With r²SCAN+rVV10, we obtain for rhombohedral K$_{2}$TlLaBr$_{6}$ [R3, #146] a mean Bader charge (K) of 0.85 e, a mean Bader charge (Tl) of 0.70 e, a mean Bader charge (La) of 2.02 e and a mean Bader charge (Br) of -0.74 e.